Simulation summary

VASP (PBE) run on NV⁻ in 3C-SiC with cap C and side Sn and back Sn at (0, +2, +2)% strain finished: D_ZFS = 1777 MHz, transverse zero-field splitting E = 113 MHz, C-13 Fermi contact constant A_FC at C1 = 99.3 MHz, electron–nuclear dipolar coupling b for the ¹³C nucleus at C1 = 15.8 MHz